| compound | space group | method | theoretical band-gap energy [eV] |
|---|---|---|---|
| Ge5SSeTe3 | R3m | hybrid DFT (HSE06) | 0.75 |